DFT results

| compound | symmetry | case | theory | result |
|---|---|---|---|---|
| Hg1 Li2 Se4 Si1 | I-42m | - | PET-OMAD-S+D3(BJ) (machine-learned potential) | second-order elastic constant C44 12.28 GPa; Poisson's ratio (Hill) 0.357; longitudinal sound velocity vl (polycrystalline) 3.422 km/s; isotropic aggregate VS 1.613 km/s; Debye temperature from elastic constants 191.7 K |
| Al1 La2 N1 Sr1 | P4/mmm | - | MACE-MPA-0 (machine-learned potential) | second-order elastic constant C44 37.65 GPa; Poisson's ratio (Hill) 0.245; longitudinal sound velocity vl (polycrystalline) 4.555 km/s; isotropic aggregate VS 2.647 km/s; Debye temperature from elastic constants 293.5 K |
| Ge3 N8 Pb1 Si2 | R-3m | - | PET-OMat-S (machine-learned potential) | second-order elastic constant C44 141.0 GPa; Poisson's ratio (Hill) 0.203; longitudinal sound velocity vl (polycrystalline) 7.798 km/s; isotropic aggregate VS 4.762 km/s; Debye temperature from elastic constants 714.7 K |
| As2 Cu1 Ga3 Se2 | P-4m2 | - | DFT-LDA | second-order elastic constant C44 47.35 GPa; Poisson's ratio (Hill) 0.294; longitudinal sound velocity vl (polycrystalline) 4.729 km/s; isotropic aggregate VS 2.553 km/s; Debye temperature from elastic constants 304.1 K |
| Al3 Ba1 Mg1 | I-4m2 | - | PET-OMAD-S (machine-learned potential) | second-order elastic constant C44 40.08 GPa; Poisson's ratio (Hill) 0.216; longitudinal sound velocity vl (polycrystalline) 5.155 km/s; isotropic aggregate VS 3.102 km/s; Debye temperature from elastic constants 351.9 K |
| Cu2 Mg1 Se4 Si1 | I-42m | - | PET-OMat-S (machine-learned potential) | second-order elastic constant C44 34.14 GPa; Poisson's ratio (Hill) 0.322; longitudinal sound velocity vl (polycrystalline) 4.523 km/s; isotropic aggregate VS 2.319 km/s; Debye temperature from elastic constants 274.0 K |
| Rb3OI | Pm-3m | - | DFT-LDA | second-order elastic constant C44 10.86 GPa; Poisson's ratio (Hill) 0.248; longitudinal sound velocity vl (polycrystalline) 3.149 km/s; isotropic aggregate VS 1.823 km/s; Debye temperature from elastic constants 189.6 K |
| Mg3Al2O6 | R3m | - | MACE-MPA-0+D3(BJ) (machine-learned potential) | second-order elastic constant C44 45.17 GPa; Poisson's ratio (Hill) 0.372; longitudinal sound velocity vl (polycrystalline) 8.342 km/s; isotropic aggregate VS 3.766 km/s; Debye temperature from elastic constants 573.4 K |
| Al2 Fe3 Sn1 | P-3m1 | - | PET-OMat-S (machine-learned potential) | second-order elastic constant C44 73.51 GPa; Poisson's ratio (Hill) 0.280; longitudinal sound velocity vl (polycrystalline) 5.996 km/s; isotropic aggregate VS 3.312 km/s; Debye temperature from elastic constants 467.6 K |
| Ge1 Li2 S4 Zn1 | I-42m | - | PET-MAD-S 1.6 (machine-learned potential) | second-order elastic constant C44 25.00 GPa; Poisson's ratio (Hill) 0.292; longitudinal sound velocity vl (polycrystalline) 5.161 km/s; isotropic aggregate VS 2.799 km/s; Debye temperature from elastic constants 344.1 K |
| Ag1 Ga1 Te4 Zn2 | I-42m | - | PET-OMat-S (machine-learned potential) | second-order elastic constant C44 24.19 GPa; Poisson's ratio (Hill) 0.308; longitudinal sound velocity vl (polycrystalline) 3.416 km/s; isotropic aggregate VS 1.798 km/s; Debye temperature from elastic constants 191.3 K |
| Ag1 Cu1 Ge1 Te4 Zn1 | I-4 | - | MACE-MPA-0 (machine-learned potential) | second-order elastic constant C44 19.03 GPa; Poisson's ratio (Hill) 0.350; longitudinal sound velocity vl (polycrystalline) 3.213 km/s; isotropic aggregate VS 1.544 km/s; Debye temperature from elastic constants 166.3 K |
| Cs1 Rb1 Te1 | F-43m | - | HSE06 hybrid DFT | second-order elastic constant C44 4.20 GPa; Poisson's ratio (Hill) 0.316; longitudinal sound velocity vl (polycrystalline) 2.274 km/s; isotropic aggregate VS 1.180 km/s; Debye temperature from elastic constants 102.5 K |
| Cu3 Si1 Y2 | R-3m | - | PET-OMat-S (machine-learned potential) | second-order elastic constant C44 36.06 GPa; Poisson's ratio (Hill) 0.306; longitudinal sound velocity vl (polycrystalline) 4.715 km/s; isotropic aggregate VS 2.493 km/s; Debye temperature from elastic constants 322.7 K |
| C2 Ti1 W1 | P-6 | - | PET-OMat-S (machine-learned potential) | second-order elastic constant C44 117.7 GPa; Poisson's ratio (Hill) 0.315; longitudinal sound velocity vl (polycrystalline) 6.540 km/s; isotropic aggregate VS 3.396 km/s; Debye temperature from elastic constants 504.6 K |
| Au1 Br6 Cs2 Cu1 | I4/mmm | - | MACE-MPA-0 (machine-learned potential) | second-order elastic constant C44 2.94 GPa; Poisson's ratio (Hill) 0.313; longitudinal sound velocity vl (polycrystalline) 1.982 km/s; isotropic aggregate VS 1.033 km/s; Debye temperature from elastic constants 104.4 K |
| magnesium boron nitride (Mg3BN3) | P4/mmm | at p = 10 GPa | PET-OMAD-S (machine-learned potential) | second-order elastic constant C44 29.53 GPa; Poisson's ratio (Hill) 0.327 |
| Ag1 Li1 Nb1 O6 Ta1 | R3 | - | DFT (PBEsol) | second-order elastic constant C44 47.85 GPa; maximum zone-centre phonon frequency ω_max of the modelled cell 882.4 cm-1; LiAgTa2O6–LiAgNb2O6 mixing energy (R3 endmembers as reference) 1.336 meV per atom; Poisson's ratio (Hill) 0.314; longitudinal sound velocity vl (polycrystalline) 5.391 km/s; isotropic aggregate VS 2.805 km/s |
| Cs2 F5 Mo1 O1 | I4mm | - | PBEsol0 | second-order elastic constant C44 5.31 GPa; maximum local spin moment 0.524 Bohr magnetons; Poisson's ratio (Hill) 0.333; longitudinal sound velocity vl (polycrystalline) 2.308 km/s; isotropic aggregate VS 1.156 km/s; Debye temperature from elastic constants 140.4 K |
| Cu2 Ge1 Sr1 | R-3m | - | MACE-MPA-0 (machine-learned potential) | second-order elastic constant C44 12.45 GPa; Poisson's ratio (Hill) 0.255; longitudinal sound velocity vl (polycrystalline) 3.756 km/s; isotropic aggregate VS 2.154 km/s; Debye temperature from elastic constants 257.9 K |
| Al3 Au1 P4 | P3m1 | - | GFN1-xTB (tight binding) | second-order elastic constant C44 19.24 GPa; Poisson's ratio (Hill) 0.355; longitudinal sound velocity vl (polycrystalline) 5.191 km/s; isotropic aggregate VS 2.463 km/s; Debye temperature from elastic constants 297.3 K |
| NaAlSn2O6 | R3 | - | MACE-MPA-0 (machine-learned potential) | second-order elastic constant C44 80.82 GPa; maximum zone-centre phonon frequency ω_max of the modelled cell 699.2 cm-1; Poisson's ratio (Hill) 0.266; longitudinal sound velocity vl (polycrystalline) 6.789 km/s; isotropic aggregate VS 3.836 km/s; Debye temperature from elastic constants 561.3 K |
| Se4 Tl2 Zn1 | P-42m | - | DFT (PBEsol) | second-order elastic constant C44 25.13 GPa; Poisson's ratio (Hill) 0.291; longitudinal sound velocity vl (polycrystalline) 2.852 km/s; isotropic aggregate VS 1.549 km/s; Debye temperature from elastic constants 170.3 K |
| Mg1 Se1 Te3 Zn3 | R3m | - | PET-MAD-S 1.6+D3(BJ) (machine-learned potential) | second-order elastic constant C44 17.98 GPa; Poisson's ratio (Hill) 0.310; longitudinal sound velocity vl (polycrystalline) 3.900 km/s; isotropic aggregate VS 2.047 km/s; Debye temperature from elastic constants 225.7 K |